Simulation summary

We ran DFT-HSE06 on perovskite VKF3 [Pm-3m, No. 221] (remark: not the ground state) and found that its largest on-site spin moment is 2.708 Bohr magnetons.